Simulation summary

Task: estimate the r2SCAN with a full core hole result for an O atom (of a hydroxyl; neighbours In at 2.08 Å (which has 6 O), In at 2.18 Å (5 O), Zn at 2.27 Å (5 O); H at 1.010 Å; 1.01 Å from the defect) at interstitial H (charge +1; as a hydroxyl; nearest metals Zn at 2.5 Å, Zn at 2.5 Å, In at 2.5 Å, Ga at 2.8 Å and Ga at 2.8 Å) in amorphous In-Ga-Zn oxide (In:Ga:Zn = 4:2:3) (1 eV broadening, energy scale calibrated to ZnO's measured peak) (remark: such values missed their lab check; a learned potential made the glass).
Answer: oxygen K-edge XAS onset (0.25 Mb cross-section threshold) 532.55 eV, center of gravity of the O K-edge absorption from 528 to 548 eV 539.70 eV, O K-edge NEXAFS peak position (1st of 2) 533.3 eV and hν at the 2nd of 2 O K-edge absorption maxima 540.1 eV

Task: estimate the r2SCAN with half a core hole result for an O atom (neighbours Ga at 1.84 Å (which has 4 O), Ga at 1.85 Å (5 O), Zn at 2.04 Å (4 O)) in amorphous InGaZnO<sub>4</sub> quenched at 3 K/ps (pristine structure from quench run 4, 1 eV line broadening, absolute energy scale set by the measured peak of ZnO) (remark: such values missed their lab check; a learned potential made the glass).
Answer: oxygen K-edge XAS onset (0.25 Mb cross-section threshold) 533.24 eV, center of gravity of the O K-edge absorption from 528 to 548 eV 538.79 eV and photon energy at the only peak of the oxygen K-edge X-ray absorption spectrum 537.2 eV

Task: estimate the r2SCAN with a full core hole result for an O atom (neighbours In at 2.10 Å (which has 6 O), In at 2.17 Å (7 O), In at 2.26 Å (6 O), In at 2.58 Å (6 O)) in amorphous mixed oxide of indium, gallium and zinc in the atomic proportions 10:1:1 (pristine structure from quench run 2, 1 eV line broadening, absolute energy scale set by the measured peak of ZnO) (remark: such values missed their lab check; a learned potential made the glass).
Answer: oxygen K-edge XAS onset (0.25 Mb cross-section threshold) 531.35 eV, center of gravity of the O K-edge absorption from 528 to 548 eV 537.93 eV, O K-edge NEXAFS peak position (1st of 2) 533.2 eV and hν at the 2nd of 2 O K-edge absorption maxima 538.0 eV

Task: estimate the r2SCAN with half a core hole result for an O atom (neighbours Zn at 1.92 Å (which has 4 O), Zn at 2.01 Å (4 O), Zn at 2.04 Å (4 O), In at 2.09 Å (6 O)) in amorphous In-Zn oxide (In:Zn = 1:3) (defect-free, quenched sample 3, 1 eV broadening, energy scale calibrated to ZnO's measured peak) (remark: such values missed their lab check; a learned potential made the glass).
Answer: oxygen K-edge XAS onset (0.25 Mb cross-section threshold) 531.74 eV, center of gravity of the O K-edge absorption from 528 to 548 eV 538.94 eV, O K-edge NEXAFS peak position (1st of 4) 534.0 eV, hν at the 2nd of 4 O K-edge absorption maxima 535.9 eV, position of the 3rd of 4 oxygen K-edge X-ray absorption peaks 538.6 eV and O K-edge XANES peak energy (peak 4 of 4) 542.2 eV

Q: What does r2SCAN with half a core hole give for an O atom (neighbours Zn at 1.91 Å (which has 4 O), In at 2.10 Å (5 O), Zn at 2.19 Å (5 O), In at 2.34 Å (6 O)) in amorphous mixed oxide of indium, gallium and zinc in the atomic proportions 5:1:3 (pristine structure from quench run 4, 1 eV line broadening, absolute energy scale set by the measured peak of ZnO) (remark: such values missed their lab check; a learned potential made the glass)?
A: The oxygen K-edge XAS onset (0.25 Mb cross-section threshold) is 531.20 eV, the center of gravity of the O K-edge absorption from 528 to 548 eV is 538.64 eV, the O K-edge NEXAFS peak position (1st of 4) is 534.8 eV, the hν at the 2nd of 4 O K-edge absorption maxima is 539.2 eV, the position of the 3rd of 4 oxygen K-edge X-ray absorption peaks is 541.6 eV and the O K-edge XANES peak energy (peak 4 of 4) is 543.4 eV.

Task: estimate the r2SCAN with a full core hole result for an O atom (neighbours In at 2.09 Å (which has 6 O), In at 2.14 Å (6 O), In at 2.15 Å (5 O), Zn at 2.15 Å (5 O)) in amorphous In-Ga-Zn oxide (In:Ga:Zn = 2:2:1) (defect-free, quenched sample 2, 1 eV broadening, energy scale calibrated to ZnO's measured peak) (remark: such values missed their lab check; a learned potential made the glass).
Answer: oxygen K-edge XAS onset (0.25 Mb cross-section threshold) 531.87 eV, center of gravity of the O K-edge absorption from 528 to 548 eV 538.22 eV, O K-edge NEXAFS peak position (1st of 2) 533.6 eV and hν at the 2nd of 2 O K-edge absorption maxima 539.4 eV

Q: What does r2SCAN with half a core hole give for the O atom (of those within 4 Å) whose 1s level changes most at an O vacancy (charge 0) in Ga<sub>2</sub>O<sub>3</sub> in the amorphous phase (remark: such values missed their lab check; a learned potential made the glass; some sites include a lasting rearrangement of the glass)?
A: The photon energy at which the O K-edge absorption cross-section rises to 0.25 Mb (mean of 17 sites, 1 eV broadening, calibrated on the experimental ZnO peak) is 532.55 eV, the minimum O K-edge absorption onset over 17 sites (cross-section threshold 0.25 Mb, 1 eV broadening, calibrated to the measured ZnO peak) is 531.80 eV, the highest O K-edge XAS onset energy among 17 sites (at a cross section of 0.25 Mb, broadened by 1 eV, aligned to the experimental ZnO peak) is 533.27 eV, the standard deviation (1σ) of the O K-edge absorption onset over 17 sites is 0.45 eV, the mean O K-edge NEXAFS onset of the 12 sites having 3 Ga as bonded neighbours (threshold of 0.25 Mb, spectra broadened by 1 eV and calibrated to the experimental peak of ZnO) is 532.69 eV and the mean O K-edge NEXAFS onset of the 3 sites having 4 Ga as bonded neighbours (threshold of 0.25 Mb, spectra broadened by 1 eV and calibrated to the experimental peak of ZnO) is 532.37 eV.

Q: What does LAK with a full core hole on r2SCAN geometries give for an O atom (neighbours Zn at 1.96 Å (which has 4 O), Zn at 1.99 Å (4 O), In at 2.15 Å (6 O), In at 2.16 Å (6 O)) in amorphous mixed oxide of indium, gallium and zinc in the atomic proportions 2:1:1 (no defects, quench no. 4, restructured to lower energy, spectral broadening 1 eV, energy calibration based on the experimental peak position of ZnO) (remark: such values missed their lab check; a learned potential made the glass)?
A: The oxygen K-edge XAS onset (0.25 Mb cross-section threshold) is 531.97 eV, the center of gravity of the O K-edge absorption from 528 to 548 eV is 538.43 eV, the O K-edge NEXAFS peak position (1st of 4) is 533.7 eV, the hν at the 2nd of 4 O K-edge absorption maxima is 535.6 eV, the position of the 3rd of 4 oxygen K-edge X-ray absorption peaks is 539.8 eV and the O K-edge XANES peak energy (peak 4 of 4) is 546.2 eV.

Task: estimate the LAK with a full core hole on r2SCAN geometries result for an O atom (neighbours Ga at 1.84 Å (which has 4 O), Zn at 2.00 Å (4 O), Zn at 2.03 Å (4 O), Zn at 2.04 Å (5 O)) in amorphous In-Ga-Zn oxide (In:Ga:Zn = 1:3:6) (defect-free, quenched sample 1, 1 eV broadening, energy scale calibrated to ZnO's measured peak) (remark: such values missed their lab check; a learned potential made the glass).
Answer: oxygen K-edge XAS onset (0.25 Mb cross-section threshold) 532.54 eV, center of gravity of the O K-edge absorption from 528 to 548 eV 538.63 eV and photon energy at the only peak of the oxygen K-edge X-ray absorption spectrum 537.1 eV

Task: estimate the r2SCAN with a full core hole result for an O atom (of a hydroxyl; neighbours Zn at 2.03 Å (which has 4 O), In at 2.25 Å (6 O), In at 2.33 Å (6 O); H at 0.971 Å; 0.97 Å from the defect) at interstitial H (charge +1; as a hydroxyl; nearest metals Zn at 2.4 Å, Zn at 2.6 Å, In at 2.7 Å, In at 2.9 Å and Zn at 3.0 Å) in amorphous mixed oxide of indium, gallium and zinc in the atomic proportions 5:1:6 (broadened by 1 eV, energy scale aligned to the experimental peak of ZnO) (remark: such values missed their lab check; a learned potential made the glass).
Answer: oxygen K-edge XAS onset (0.25 Mb cross-section threshold) 533.39 eV, center of gravity of the O K-edge absorption from 528 to 548 eV 539.12 eV, O K-edge NEXAFS peak position (1st of 2) 535.7 eV and hν at the 2nd of 2 O K-edge absorption maxima 539.2 eV

Q: What does r2SCAN with a full core hole give for an O atom (neighbours Zn at 1.97 Å (which has 4 O), Zn at 1.99 Å (5 O), Zn at 2.00 Å (4 O), Ga at 2.04 Å (5 O)) in amorphous mixed oxide of indium, gallium and zinc in the atomic proportions 3:1:2 (pristine structure from quench run 2, 1 eV line broadening, absolute energy scale set by the measured peak of ZnO) (remark: such values missed their lab check; a learned potential made the glass)?
A: The oxygen K-edge XAS onset (0.25 Mb cross-section threshold) is 532.31 eV, the center of gravity of the O K-edge absorption from 528 to 548 eV is 538.87 eV, the O K-edge NEXAFS peak position (1st of 3) is 534.6 eV, the hν at the 2nd of 3 O K-edge absorption maxima is 536.9 eV and the position of the 3rd of 3 oxygen K-edge X-ray absorption peaks is 546.6 eV.

Task: estimate the LAK with a full core hole on r2SCAN geometries result for the O atom (of those within 4 Å) whose 1s level changes most at an O vacancy (charge +2) in amorphous mixed oxide of indium, gallium and zinc in the atomic proportions 4:1:1 (remark: such values missed their lab check; a learned potential made the glass; some sites include a lasting rearrangement of the glass).
Answer: mean O K-edge NEXAFS onset of the 3 sites having 3 In as bonded neighbours (threshold of 0.25 Mb, spectra broadened by 1 eV and calibrated to the experimental peak of ZnO) 530.88 eV, 16-site mean of the normalised first moment M<sub>1</sub>/M<sub>0</sub> of the O K-edge XAS (528–548 eV integration window, 1 eV broadening, calibrated against the measured ZnO peak) 538.33 eV, O K-edge absorption centroid (528–548 eV, 1 eV broadening, calibrated to the measured ZnO peak, minimum over 16 sites) 537.93 eV, O K-edge absorption centroid (528–548 eV, 1 eV broadening, calibrated to the measured ZnO peak, maximum over 16 sites) 538.89 eV, dispersion (1 s.d.) of oxygen K-edge X-ray absorption centroids across 16 sites 0.27 eV and spectral centroid E<sub>c</sub> of the O K-edge absorption over 528–548 eV at 1 eV broadening, calibrated using the measured ZnO peak and averaged over the 3 sites with 2 In + 1 Ga coordination 538.32 eV